Simulation summary

According to PBEsol, monoclinic Ta$_4$CS$_5$ in C2/m has a volume of 17 Å³ per atom.
According to r2SCAN, K2MnH6 in Fm-3m, No. 225 has a mean electron mass of 2.23 electron masses.
According to GW (G0W0@PBEsol), a (100)-oriented tetragonal BaAl$_2$Te$_4$ surface in P4/nbm (slab thickness = 8.4 Å) has a calculated smallest direct gap of 3.789 eV.
At the PET-MAD-S 1.6 (machine-learned potential) level, Si3Ge in Fmm2 shows a volume of 22 Å³ per atom.
At the PBEsol level, monoclinic Al$_3$B$_2$P$_4$As in Cm (remark: doubtful) shows a mean electron mass of 0.34 electron masses.
According to HISS, the point defect Cd$_{\mathrm{Sc}}$ (14-fold site) in tetragonal Mg$_4$Sc$_3$Ag in P4/mmm (1 in every 12 substituted) has a density of states within about 0.4 eV of the Fermi level of 0.521 states/eV per atom.
According to LDA, a (11$\bar{2}$0)-oriented hexagonal LaSF surface in P$\bar{6}$m2 (slab thickness = 4.1 Å) has an electron affinity of 5.6 eV.
At the PET-OMAD-S (machine-learned potential) level, tetragonal HfTi$_3$In$_2$Al$_2$ in I4mm shows a bulk modulus of 106 GPa.
At the r2SCAN+D3(BJ) level, a neutral Ra vacancy in RaSr2S3 in P-3m1 (24-atom cell) (remark: doubtful: the moment doesn't fit the electron count, so bands are partly filled on this k-mesh) shows a net spin moment of the cell of 1.675 μB and a largest spin moment on one atom of 0.193 μB.
At the HSE06 level, the neutral point defect Ca$_{\mathrm{i}}$ in monoclinic K$_2$CaSn$_2$S$_4$ in C2/m (27-atom host supercell) shows a largest shift of a host atom of 2.862 Å.
At the HSE06 level, the neutral point defect V$_{\mathrm{Zn}}$ in tetragonal TaCu$_3$Zn$_2$ in P4/mmm (24-atom host supercell) shows a density of states within about 0.4 eV of the Fermi level of 0.378 states/eV per atom.
According to r2SCAN, Pb substituting for P (site 3 of 4) in β-ZnP2 in P21/c (1 in 16) has a lattice constant a of 8.969 Å, a lattice constant b of 7.332 Å, a lattice constant c of 7.563 Å, a mean distance from the doped site to its 4 nearest neighbours of 2.659 Å and a change in volume per atom of 3.080 %.
According to LDA, a neutral Cl vacancy (4-fold site) in KMgCl3 in P4/mbm (40-atom cell) (remark: doubtful: a missing or small moment may come from starting with too little spin, or none) has a calculated widest gap near the Fermi level of 3.462 eV and a calculated gap between filled and empty levels of 0.000 eV.
According to rev-vdW-DF2, the neutral point defect V$_{\mathrm{In}}$ (site 2 of 3) in tetragonal Sc$_2$RhIn$_8$ in P4/mmm (33-site supercell, all Δμ = 0 relative to the elemental phases) (remark: doubtful: it includes the strain energy of another functional's geometry) has a defect formation energy of 0.7 eV.
According to HSE06, YCuSe2 in P3m1 has a calculated smallest direct gap of 2.602 eV.
At the HSE06 level, the point defect Al$_{\mathrm{Si}}$ in tetragonal Nb$_2$MnSi$_2$ in P4/mbm (1 in every 12 substituted) (remark: not the ground state; doubtful: it includes the strain energy of another functional's geometry) shows a substitution energy of 0.7 eV.
At the HSE06 level, orthorhombic Ge$_3$O$_4$ in Pbam shows a calculated smallest direct gap of 2.445 eV.
According to LDA, an isolated sheet of monoclinic HPbOI in C2/m (3 ML) has an electron affinity of 4.0 eV.
According to PBEsol, Pd substituting for Co in MoRu10Co in R-3 (1 in 4) has a density of states within about 0.4 eV of the Fermi level of 1.080 states/eV per atom.
According to r2SCAN+SOC, a neutral B vacancy (site 1 of 2) in Ta4B3Sn in P63/mmc (48-atom cell) has a density of states within about 0.4 eV of the Fermi level of 0.281 states/eV per atom.
According to optB88-vdW, the neutral point defect Ru$_{\mathrm{i}}$ in monoclinic Y$_3$Ru$_3$Zn$_8$ in C2/m (28-atom host supercell) has a density of states within about 0.4 eV of the Fermi level of 0.597 states/eV per atom.
At the MACE-MPA-0 (machine-learned potential) level, orthorhombic Hf$_3$Ru$_4$Al in Pmmm shows a shear modulus (Hill average) of 105.8 GPa, a Young's modulus (Hill average) of 272.1 GPa, a Poisson's ratio (Hill average) of 0.286, a longitudinal speed of sound in a polycrystal of 5.327 km/s, a transverse speed of sound in a polycrystal of 2.918 km/s and an elastic Debye temperature of 383.2 K.
According to optB86b-vdW, the point defect Pt$_{\mathrm{Sc}}$ in B1 ScSe (1 in every 16 substituted) has a density of states within about 0.4 eV of the Fermi level of 0.609 states/eV per atom.
At the r2SCAN+D3(BJ) level, an isolated sheet of orthorhombic GaSF in Pnnm (3 ML) (remark: doubtful) shows a hole mass (harmonic mean over directions) of 3.726 m_e.